La2TeS2 (P-3m1), at 600 K; r2SCAN+rVV10; median free path (heat carriers) 16 nm; median speed (heat carriers) 2.0 km/s; median lifetime (heat carriers) 7.5 ps
Nb2AlC MAX phase, at 600 K; DFT-r2SCAN; median free path (heat carriers) 26 nm; median speed (heat carriers) 3.0 km/s; median lifetime (heat carriers) 9.5 ps
Cu2CdGeTe2S2 (C2), at 300 K; DFT-r2SCAN; median free path (heat carriers) 120 nm; median speed (heat carriers) 2.1 km/s; median lifetime (heat carriers) 48 ps
LaY3Sc4O12 (Pm), at 600 K; DFT-r2SCAN; median free path (heat carriers) 13 nm; median speed (heat carriers) 3.5 km/s; median lifetime (heat carriers) 2.5 ps